BiNbO4 (Pnna) / a fit to the RPA's screening (on r²SCAN's bands) / screening parameter μ: 1.35 Å⁻¹
ordered BeSn0.5Si0.5P2 (I-4) / a fit to the RPA's screening (on r²SCAN's bands) / screening parameter μ: 1.26 Å⁻¹
Sr2SiSe4 (Ama2) / a fit to the RPA's screening (on r²SCAN's bands) / screening parameter μ: 1.21 Å⁻¹
PbMg7Zn16S24 (Pm) / a fit to the RPA's screening (on r²SCAN's bands) / screening parameter μ: 1.24 Å⁻¹